r²SCAN run on amorphous In-Ga-Zn oxide (In:Ga:Zn = 3:1:1), H atom (neighbours Ga at 1.66 Å (which has 4 O), In at 1.99 Å (4 O); nearest O at 2.56 and 2.69 Å) at an O vacancy holding one H (charge +1; as H on metal; the missing O was bonded to 2 In and 1 Ga; nearest metals Ga at 1.8 Å, In at 2.1 Å, In at 2.6 Å, In at 3.2 Å and In at 3.7 Å) (remark: such values missed their lab check, which had only other elements; a learned potential made the glass) finished: ²H quadrupolar coupling constant (C_Q) = 0.055 MHz, η (EFG) = 0.53
r²SCAN run on non-crystalline In–Ga–Zn oxide with [In]:[Ga]:[Zn] = 2:1:3, H atom (neighbours Zn at 1.73 Å (which has 3 O), In at 2.41 Å (5 O); nearest O at 2.80 and 2.81 Å) at an O vacancy holding one H (charge +1; as H on metal; the missing O was bonded to 2 In and 2 Zn; nearest metals Zn at 2.0 Å, In at 2.3 Å, In at 2.3 Å, Zn at 3.0 Å and Zn at 3.1 Å) (remark: such values missed their lab check, which had only other elements; a learned potential made the glass) finished: ²H quadrupolar coupling constant (C_Q) = 0.040 MHz, η (EFG) = 0.20
LAK on r2SCAN geometries run on amorphous gallium-zinc oxide (1:5 Ga:Zn), H atom (of a hydroxyl; nearest O at 0.971 and 2.36 Å; its O has Ga at 1.91 Å (which has 4 O), Zn at 2.08 Å (4 O), Zn at 2.18 Å (5 O)) at interstitial H (charge -1; as a hydroxyl; nearest metals Ga at 2.4 Å, Zn at 2.6 Å, Zn at 2.7 Å, Zn at 2.8 Å and Zn at 2.8 Å) (remark: such values missed their lab check, which had only other elements; a learned potential made the glass; metals trap two of the electrons, and in HSE06 such forms are almost never as stable as charge +1; includes a lasting rearrangement of the glass) finished: ²H quadrupolar coupling constant (C_Q) = 0.283 MHz, η (EFG) = 0.07
HSE06 on r2SCAN geometries run on amorphous gallium-zinc oxide (1:2 Ga:Zn), H atom (neighbours Ga at 1.54 Å (which has 3 O); nearest O at 2.68 and 2.73 Å; H at 2.07 Å) at an O vacancy holding two H (charge 0; as two H on metals; the missing O was bonded to 1 Ga and 3 Zn; nearest metals Zn at 2.0 Å, Ga at 2.2 Å, Zn at 2.3 Å, Zn at 2.3 Å and Ga at 3.3 Å) (remark: such values missed their lab check, which had only other elements; a learned potential made the glass) finished: ²H quadrupolar coupling constant (C_Q) = 0.085 MHz, η (EFG) = 0.04
r²SCAN run on amorphous indium-zinc oxide (1:3 In:Zn), H atom (of a hydroxyl; nearest O at 1.005 and 1.64 Å; its O has Zn at 2.04 Å (which has 4 O), Zn at 2.07 Å (4 O), In at 2.31 Å (6 O)) at interstitial H (charge +1; as a hydroxyl; nearest metals Zn at 2.2 Å, Zn at 2.5 Å, In at 2.7 Å, In at 2.8 Å and Zn at 2.8 Å) (remark: such values missed their lab check, which had only other elements; a learned potential made the glass) finished: ²H quadrupolar coupling constant (C_Q) = 0.184 MHz, η (EFG) = 0.04